Simulation summary

Cd5S2SeTe2 (space group I4mm) by LAK => volume 27.5 Å³ per atom